Computed values

We ran harmonic transition-state theory on RPBE//rev-vdW-DF2 on the elementary step NH3* → NH2* + H* on F-covered Rh(111) with 11.9 preadsorbed F atoms per nm² (1.01 nm² cell) and found that its log10 of the forward rate constant in s⁻¹ at 200 °C is -17.0, its log10 of the forward rate constant in s⁻¹ at 300 °C is -11.8 and its log10 of the forward rate constant in s⁻¹ at 400 °C is -8.1.
We ran harmonic transition-state theory on r2SCAN+rVV10//rev-vdW-DF2 on CH3OH* decomposition to CH2OH* and H* on the (111) face of iridium carrying 3.1 acetylacetonate groups per square nanometer (1.61 nm² cell, acac: acetylacetonate) (remark: the same calculation in rev-vdW-DF2 missed its lab check on clean surfaces' barriers; the layer has a lower arrangement that the search missed; the search may have missed a lower arrangement of the layer) and found that its log10 of the forward rate constant in s⁻¹ at 200 °C is -0.8, its log10 of the forward rate constant in s⁻¹ at 300 °C is 1.2, its log10 of the forward rate constant in s⁻¹ at 400 °C is 2.5 and its log10 of the unblocked reaction probability per gas-surface encounter at 300 °C (no blocking by the layer) is -10.4.